Pd6Au5In (Immm), V_{Pd}^× (next to 7 Au, 1 In and 4 Pd), periodic cell with 36 atoms by TASK => electronic density of states near the Fermi level (within about 0.4 eV) 0.369 states/eV per atom
Al5NP3As (Imm2), (010) surface, 3.8 Å film by GGA-PBEsol => ⟨dNN⟩ 2.176 Å, film thickness t from the outermost nuclear positions 5.360 Å, separation of the closest pair of atoms 1.809 Å
MoRu3Ni4 (Cm), V_{Ru}^× (next to 3 Mo, 3 Ni and 6 Ru), periodic cell with 24 atoms by r2SCAN meta-GGA => electronic density of states near the Fermi level (within about 0.4 eV) 1.258 states/eV per atom
Co2Cu5 (R-3m), (11-20)-oriented surface, 5.0-Å-thick slab by DFT-LDA => WF 4.43 eV